Relaxed structures from a DFT study of interstitial V at the 30° Shockley partial in Si (Fd-3m)

They can include metastable forms and reference structures, such as a clean host or a free molecule. Learned potentials proposed many of the starting structures, and made any amorphous part.

The defect in the perfect supercell (Si576V, net moment 5 μB), relaxed in r2SCAN:
577
Lattice="20.0042 -18.8602 0 20.0042 18.8602 0 0 0 15.3993" pbc="T T T"
Si 20.005 -16.502 0
Si 22.227 -15.716 0
Si 15.559 -13.36 0
Si 22.227 -13.359 0.001
Si 17.782 -12.574 0
Si 24.45 -12.573 0.001
Si 11.113 -10.216 0
Si 17.782 -10.216 0
Si 24.45 -10.216 0
Si 13.336 -9.431 0
Si 20.004 -9.431 0
Si 26.672 -9.43 0.001
Si 13.336 -7.073 0
Si 20.004 -7.073 0
Si 26.673 -7.073 0
Si 8.891 -6.287 0.001
Si 15.559 -6.288 0
Si 22.226 -6.287 0
Si 28.897 -6.287 0.001
Si 8.892 -3.93 0.001
Si 15.559 -3.93 0
Si 22.225 -3.929 0
Si 28.87 -3.931 0.009
Si 4.451 -3.143 0.003
Si 11.114 -3.145 0.001
Si 17.781 -3.145 0
Si 24.448 -3.143 -0.001
Si 4.448 -0.786 0.001
Si 11.114 -0.787 0.001
Si 17.781 -0.787 0
Si 24.448 -0.785 0
Si 31.111 -0.763 0.009
Si 37.787 -0.785 0
Si 0.001 0 0
Si 6.67 0 0.001
Si 13.336 -0.002 0.001
Si 20.003 0 0
Si 26.67 0.001 0.001
Si 33.341 -0.002 0
Si 6.669 2.357 0.001
Si 13.336 2.355 0.001
Si 20.003 2.357 0
Si 26.671 2.359 0
Si 33.34 2.356 0
Si 8.891 3.143 0.001
Si 15.56 3.137 0.003
Si 22.226 3.144 0
Si 28.893 3.145 -0.001
Si 35.563 3.143 0
Si 8.891 5.5 0.001
Si 15.562 5.493 0.005
Si 22.226 5.501 0
Si 28.894 5.502 -0.001
Si 11.114 6.285 0.001
Si 17.781 6.287 0
Si 24.449 6.288 0
Si 31.117 6.287 0
Si 11.113 8.643 0.001
Si 17.781 8.645 -0.001
Si 24.449 8.645 0
Si 13.334 9.431 -0.001
Si 20.004 9.43 0
Si 26.672 9.431 0
Si 20.003 11.788 -0.001
Si 26.672 11.788 0
Si 15.559 12.573 0.002
Si 22.227 12.574 0
Si 22.235 14.931 0.005
Si 17.78 15.719 -0.001
Si 31.076 -3.115 0.063
Si 18.893 -15.717 1.925
Si 18.893 -13.359 1.925
Si 25.561 -13.36 1.925
Si 14.447 -12.574 1.925
Si 21.116 -12.574 1.925
Si 14.448 -10.216 1.925
Si 21.115 -10.216 1.925
Si 27.783 -10.216 1.925
Si 10.002 -9.43 1.925
Si 16.67 -9.431 1.925
Si 23.338 -9.43 1.925
Si 10.002 -7.073 1.925
Si 16.67 -7.073 1.925
Si 23.338 -7.073 1.925
Si 30.005 -7.073 1.927
Si 12.225 -6.288 1.925
Si 18.893 -6.288 1.925
Si 25.56 -6.287 1.925
Si 32.227 -6.287 1.923
Si 5.56 -3.929 1.927
Si 12.226 -3.93 1.925
Si 18.891 -3.931 1.924
Si 25.55 -3.929 1.928
Si 32.231 -3.931 1.94
Si 7.782 -3.144 1.926
Si 14.448 -3.145 1.925
Si 21.113 -3.143 1.924
Si 27.769 -3.14 1.934
Si 34.451 -3.141 1.923
Si 1.112 -0.786 1.925
Si 7.781 -0.786 1.926
Si 14.448 -0.788 1.926
Si 21.114 -0.786 1.925
Si 27.779 -0.783 1.927
Si 34.451 -0.785 1.926
Si 3.335 0 1.925
Si 10.003 -0.001 1.926
Si 16.671 -0.003 1.926
Si 23.336 0.001 1.925
Si 29.998 0.013 1.933
Si 36.674 0 1.925
Si 3.334 2.357 1.925
Si 10.003 2.357 1.926
Si 16.671 2.354 1.927
Si 23.337 2.358 1.925
Si 30.002 2.367 1.928
Si 36.674 2.358 1.925
Si 5.557 3.143 1.925
Si 12.225 3.142 1.926
Si 18.892 3.143 1.925
Si 25.559 3.145 1.925
Si 32.228 3.144 1.925
Si 12.225 5.5 1.926
Si 18.893 5.501 1.925
Si 25.56 5.502 1.925
Si 32.229 5.501 1.925
Si 7.78 6.286 1.925
Si 14.447 6.286 1.925
Si 21.115 6.287 1.925
Si 27.782 6.289 1.924
Si 14.447 8.645 1.924
Si 21.115 8.645 1.925
Si 27.783 8.646 1.924
Si 10.002 9.43 1.926
Si 16.67 9.43 1.925
Si 23.338 9.43 1.925
Si 16.67 11.788 1.927
Si 23.338 11.788 1.925
Si 18.893 12.574 1.924
Si 25.561 12.574 1.925
Si 18.892 14.932 1.924
Si 21.116 15.717 1.925
Si 20.005 -16.503 3.85
Si 35.563 -3.928 3.85
Si 4.446 -0.786 3.85
Si 37.786 -0.785 3.85
Si 0.001 0 3.85
Si 33.339 0.001 3.85
Si 33.34 2.359 3.85
Si 35.563 3.143 3.85
Si 17.781 6.287 3.85
Si 17.781 8.644 3.85
Si 24.449 8.645 3.85
Si 13.335 9.43 3.85
Si 20.003 9.431 3.85
Si 26.672 9.43 3.85
Si 13.335 11.788 3.85
Si 20.004 11.788 3.85
Si 26.672 11.788 3.85
Si 22.227 12.574 3.85
Si 17.782 15.718 3.85
Si 22.227 -15.717 3.85
Si 15.559 -13.359 3.85
Si 22.227 -13.359 3.85
Si 17.782 -12.574 3.85
Si 24.45 -12.574 3.85
Si 11.114 -10.216 3.85
Si 17.782 -10.216 3.85
Si 24.45 -10.216 3.85
Si 13.336 -9.43 3.85
Si 20.004 -9.431 3.85
Si 26.672 -9.43 3.85
Si 13.336 -7.073 3.85
Si 20.004 -7.073 3.85
Si 26.671 -7.072 3.85
Si 8.891 -6.287 3.85
Si 15.559 -6.288 3.85
Si 22.226 -6.287 3.85
Si 28.893 -6.286 3.851
Si 8.894 -3.93 3.85
Si 15.559 -3.931 3.85
Si 22.22 -3.929 3.85
Si 28.889 -3.929 3.851
Si 4.446 -3.143 3.85
Si 11.116 -3.144 3.85
Si 17.782 -3.146 3.85
Si 24.439 -3.142 3.85
Si 31.11 -3.138 3.85
Si 11.115 -0.787 3.85
Si 17.782 -0.789 3.85
Si 24.445 -0.785 3.85
Si 31.116 -0.781 3.85
Si 6.669 0 3.85
Si 13.337 -0.001 3.85
Si 20.004 0 3.85
Si 26.667 0.003 3.851
Si 6.668 2.357 3.85
Si 13.336 2.356 3.85
Si 20.004 2.357 3.85
Si 26.669 2.361 3.85
Si 8.891 3.143 3.85
Si 15.559 3.143 3.85
Si 22.226 3.144 3.85
Si 28.89 3.153 3.85
Si 8.891 5.5 3.85
Si 15.559 5.501 3.85
Si 22.226 5.501 3.85
Si 28.892 5.508 3.85
Si 11.114 6.286 3.85
Si 24.449 6.287 3.85
Si 31.117 6.287 3.85
Si 11.113 8.644 3.85
Si 15.558 12.574 3.85
Si 22.227 14.931 3.85
Si 18.893 -15.717 5.775
Si 18.893 -13.359 5.775
Si 25.561 -13.36 5.775
Si 14.447 -12.574 5.775
Si 21.116 -12.574 5.775
Si 14.448 -10.216 5.775
Si 21.116 -10.216 5.775
Si 27.784 -10.216 5.775
Si 10.002 -9.43 5.775
Si 16.67 -9.431 5.775
Si 23.338 -9.43 5.775
Si 10.002 -7.073 5.775
Si 16.67 -7.073 5.775
Si 23.338 -7.073 5.775
Si 30.005 -7.073 5.775
Si 12.225 -6.288 5.775
Si 18.893 -6.288 5.775
Si 25.56 -6.286 5.775
Si 32.227 -6.287 5.776
Si 5.56 -3.929 5.773
Si 12.226 -3.93 5.775
Si 18.892 -3.931 5.776
Si 25.551 -3.929 5.772
Si 32.232 -3.931 5.76
Si 7.782 -3.144 5.774
Si 14.448 -3.145 5.775
Si 21.113 -3.143 5.777
Si 27.77 -3.141 5.769
Si 34.452 -3.141 5.776
Si 1.112 -0.786 5.775
Si 7.781 -0.786 5.775
Si 14.448 -0.788 5.775
Si 21.114 -0.786 5.775
Si 27.779 -0.783 5.774
Si 34.452 -0.785 5.774
Si 3.335 0 5.775
Si 10.003 -0.001 5.775
Si 16.671 -0.003 5.774
Si 23.336 0.001 5.776
Si 29.998 0.012 5.768
Si 36.675 0.001 5.775
Si 3.334 2.357 5.775
Si 10.003 2.357 5.775
Si 16.671 2.354 5.773
Si 23.337 2.358 5.775
Si 30.003 2.367 5.772
Si 36.675 2.358 5.775
Si 5.557 3.143 5.775
Si 12.225 3.142 5.775
Si 18.892 3.143 5.775
Si 25.559 3.145 5.776
Si 32.228 3.144 5.775
Si 12.225 5.5 5.775
Si 18.893 5.501 5.775
Si 25.56 5.502 5.775
Si 32.229 5.501 5.775
Si 7.78 6.286 5.775
Si 14.447 6.287 5.775
Si 21.115 6.287 5.775
Si 27.782 6.289 5.776
Si 14.447 8.645 5.776
Si 21.115 8.645 5.775
Si 27.783 8.646 5.776
Si 10.002 9.43 5.775
Si 16.67 9.43 5.775
Si 23.338 9.43 5.775
Si 16.671 11.787 5.774
Si 23.338 11.788 5.775
Si 18.893 12.574 5.775
Si 25.561 12.574 5.775
Si 18.892 14.932 5.775
Si 21.116 15.717 5.775
Si 31.079 -3.114 7.639
Si 20.005 -16.502 7.7
Si 22.227 -15.716 7.7
Si 15.559 -13.359 7.7
Si 22.227 -13.359 7.7
Si 17.782 -12.573 7.7
Si 24.45 -12.573 7.7
Si 11.113 -10.216 7.7
Si 17.782 -10.216 7.7
Si 24.45 -10.216 7.7
Si 13.336 -9.431 7.7
Si 20.005 -9.43 7.7
Si 26.673 -9.43 7.7
Si 13.336 -7.073 7.7
Si 20.004 -7.073 7.7
Si 26.674 -7.072 7.7
Si 8.891 -6.287 7.7
Si 15.559 -6.288 7.7
Si 22.226 -6.287 7.7
Si 28.898 -6.287 7.701
Si 8.892 -3.93 7.7
Si 15.558 -3.93 7.7
Si 22.226 -3.929 7.701
Si 28.874 -3.931 7.693
Si 35.561 -3.934 7.704
Si 4.451 -3.143 7.697
Si 11.114 -3.145 7.7
Si 17.781 -3.144 7.701
Si 24.448 -3.143 7.701
Si 4.448 -0.786 7.699
Si 11.114 -0.787 7.7
Si 17.781 -0.787 7.7
Si 24.448 -0.785 7.7
Si 31.112 -0.762 7.692
Si 37.788 -0.785 7.699
Si 0.001 0.001 7.7
Si 6.67 0 7.699
Si 13.336 -0.002 7.7
Si 20.003 0 7.7
Si 26.671 0.001 7.7
Si 33.342 -0.001 7.7
Si 6.669 2.357 7.7
Si 13.336 2.355 7.699
Si 20.003 2.357 7.7
Si 26.671 2.358 7.7
Si 33.341 2.357 7.7
Si 8.891 3.143 7.7
Si 15.56 3.138 7.698
Si 22.226 3.144 7.7
Si 28.893 3.145 7.7
Si 35.563 3.144 7.7
Si 8.891 5.5 7.7
Si 15.562 5.493 7.695
Si 22.226 5.501 7.7
Si 28.894 5.502 7.7
Si 11.114 6.285 7.7
Si 17.781 6.287 7.7
Si 24.449 6.288 7.7
Si 31.117 6.287 7.7
Si 11.113 8.642 7.7
Si 17.781 8.645 7.701
Si 24.449 8.645 7.7
Si 13.334 9.43 7.701
Si 20.004 9.43 7.7
Si 26.672 9.431 7.7
Si 13.34 11.791 7.704
Si 20.003 11.788 7.7
Si 26.672 11.788 7.7
Si 15.56 12.573 7.698
Si 22.227 12.573 7.7
Si 22.235 14.931 7.695
Si 17.78 15.719 7.7
Si 32.171 -3.89 9.525
Si 18.893 -15.717 9.625
Si 18.893 -13.359 9.625
Si 25.562 -13.359 9.625
Si 14.447 -12.574 9.625
Si 21.116 -12.573 9.625
Si 14.447 -10.216 9.625
Si 21.116 -10.216 9.625
Si 27.785 -10.215 9.624
Si 10.002 -9.43 9.625
Si 16.67 -9.431 9.625
Si 23.339 -9.43 9.625
Si 10.002 -7.073 9.625
Si 16.67 -7.073 9.625
Si 23.338 -7.072 9.625
Si 30.009 -7.07 9.632
Si 12.225 -6.287 9.625
Si 18.893 -6.287 9.625
Si 25.561 -6.286 9.624
Si 32.228 -6.29 9.623
Si 5.559 -3.929 9.624
Si 12.225 -3.93 9.625
Si 18.892 -3.93 9.625
Si 25.562 -3.928 9.626
Si 7.781 -3.144 9.625
Si 14.447 -3.144 9.625
Si 21.114 -3.143 9.625
Si 27.785 -3.141 9.628
Si 34.453 -3.141 9.622
Si 1.116 -0.783 9.623
Si 7.78 -0.787 9.625
Si 14.447 -0.787 9.625
Si 21.115 -0.786 9.625
Si 27.782 -0.785 9.625
Si 34.449 -0.789 9.63
Si 3.338 0.001 9.624
Si 10.002 -0.002 9.625
Si 16.67 -0.002 9.625
Si 23.337 0 9.625
Si 30.004 0 9.627
Si 36.674 -0.002 9.623
Si 3.336 2.359 9.624
Si 10.002 2.355 9.625
Si 16.671 2.355 9.624
Si 23.337 2.358 9.625
Si 30.005 2.358 9.625
Si 36.674 2.356 9.624
Si 5.558 3.144 9.625
Si 12.225 3.139 9.624
Si 18.892 3.143 9.625
Si 25.56 3.144 9.625
Si 32.228 3.143 9.624
Si 12.224 5.495 9.623
Si 18.892 5.501 9.625
Si 25.56 5.501 9.625
Si 32.229 5.501 9.625
Si 7.78 6.287 9.625
Si 14.45 6.271 9.62
Si 21.115 6.287 9.625
Si 27.783 6.287 9.625
Si 14.456 8.626 9.61
Si 21.115 8.644 9.625
Si 27.783 8.645 9.625
Si 10.004 9.43 9.624
Si 16.67 9.431 9.627
Si 23.338 9.43 9.625
Si 16.664 11.792 9.623
Si 23.338 11.788 9.625
Si 18.892 12.573 9.626
Si 25.561 12.574 9.625
Si 18.913 14.929 9.61
Si 21.131 15.719 9.62
Si 20.01 -16.496 11.55
Si 22.231 -15.713 11.55
Si 15.559 -13.36 11.55
Si 22.229 -13.356 11.55
Si 17.782 -12.574 11.55
Si 24.452 -12.572 11.55
Si 11.113 -10.216 11.55
Si 17.782 -10.216 11.55
Si 24.451 -10.215 11.55
Si 13.336 -9.431 11.55
Si 20.005 -9.43 11.55
Si 26.674 -9.43 11.55
Si 13.336 -7.073 11.55
Si 20.005 -7.073 11.55
Si 26.67 -7.072 11.55
Si 8.891 -6.287 11.55
Si 15.559 -6.287 11.55
Si 22.227 -6.287 11.55
Si 8.891 -3.93 11.55
Si 15.559 -3.93 11.55
Si 22.226 -3.929 11.55
Si 35.682 -3.886 11.549
Si 4.448 -3.144 11.55
Si 11.114 -3.144 11.55
Si 17.781 -3.144 11.55
Si 24.449 -3.143 11.55
Si 4.446 -0.787 11.55
Si 11.114 -0.787 11.55
Si 17.781 -0.787 11.55
Si 24.448 -0.785 11.55
Si 31.124 -0.788 11.549
Si 37.797 -0.765 11.549
Si 0.013 0.01 11.55
Si 6.668 -0.002 11.55
Si 13.336 -0.002 11.55
Si 20.004 0 11.55
Si 33.34 0.003 11.549
Si 6.667 2.354 11.55
Si 13.336 2.355 11.55
Si 20.003 2.357 11.55
Si 26.671 2.358 11.55
Si 33.34 2.36 11.55
Si 8.889 3.138 11.55
Si 15.559 3.14 11.55
Si 22.226 3.144 11.55
Si 28.894 3.144 11.55
Si 35.563 3.143 11.549
Si 8.886 5.493 11.55
Si 22.226 5.501 11.55
Si 28.894 5.502 11.55
Si 17.781 6.286 11.55
Si 24.449 6.287 11.55
Si 31.117 6.286 11.55
Si 17.782 8.643 11.55
Si 24.449 8.644 11.55
Si 13.335 9.346 11.549
Si 20.004 9.43 11.55
Si 26.672 9.431 11.55
Si 13.337 11.659 11.548
Si 20.005 11.787 11.549
Si 26.672 11.788 11.55
Si 15.562 12.571 11.55
Si 22.227 12.574 11.55
Si 22.232 14.931 11.55
Si 17.86 15.744 11.549
Si 28.892 -6.287 11.55
V 33.342 -4.718 11.554
Si 28.9 -3.934 11.551
Si 31.115 -3.141 11.55
Si 26.671 0.001 11.55
Si 15.56 5.496 11.55
Si 11.108 6.271 11.55
Si 11.096 8.625 11.55
Si 18.893 -15.717 13.475
Si 18.893 -13.359 13.475
Si 25.562 -13.359 13.475
Si 14.447 -12.574 13.475
Si 21.116 -12.573 13.475
Si 14.447 -10.217 13.475
Si 21.116 -10.216 13.475
Si 27.785 -10.215 13.475
Si 10.002 -9.43 13.475
Si 16.67 -9.431 13.475
Si 23.339 -9.43 13.475
Si 10.002 -7.073 13.475
Si 16.67 -7.073 13.475
Si 23.338 -7.072 13.475
Si 30.008 -7.068 13.469
Si 12.225 -6.287 13.475
Si 18.893 -6.287 13.475
Si 25.561 -6.286 13.475
Si 32.227 -6.288 13.476
Si 5.559 -3.929 13.475
Si 12.225 -3.93 13.475
Si 18.892 -3.93 13.475
Si 25.561 -3.929 13.474
Si 7.781 -3.144 13.475
Si 14.447 -3.144 13.475
Si 21.114 -3.143 13.474
Si 27.783 -3.141 13.473
Si 34.454 -3.14 13.477
Si 1.116 -0.784 13.476
Si 7.78 -0.787 13.475
Si 14.447 -0.787 13.475
Si 21.115 -0.786 13.475
Si 27.781 -0.785 13.475
Si 34.449 -0.788 13.468
Si 3.337 0.001 13.475
Si 10.002 -0.002 13.475
Si 16.67 -0.002 13.475
Si 23.337 0 13.475
Si 30.004 -0.002 13.473
Si 36.675 -0.002 13.475
Si 3.336 2.359 13.475
Si 10.002 2.355 13.475
Si 16.67 2.355 13.475
Si 23.337 2.358 13.475
Si 30.006 2.357 13.474
Si 36.674 2.357 13.475
Si 5.558 3.144 13.475
Si 12.225 3.139 13.476
Si 18.892 3.143 13.475
Si 25.56 3.144 13.475
Si 32.228 3.143 13.475
Si 12.224 5.495 13.477
Si 18.892 5.5 13.475
Si 25.56 5.501 13.475
Si 32.229 5.501 13.475
Si 7.78 6.287 13.475
Si 14.45 6.272 13.48
Si 21.115 6.287 13.475
Si 27.783 6.288 13.474
Si 14.456 8.627 13.489
Si 21.115 8.644 13.474
Si 27.783 8.645 13.474
Si 10.004 9.431 13.476
Si 16.67 9.431 13.472
Si 23.338 9.43 13.475
Si 16.664 11.792 13.476
Si 23.338 11.788 13.475
Si 18.892 12.573 13.472
Si 25.561 12.574 13.475
Si 18.912 14.929 13.489
Si 21.13 15.719 13.479
Si 32.171 -3.885 13.576
Si 35.561 -3.934 15.395
Si 13.34 11.792 15.395
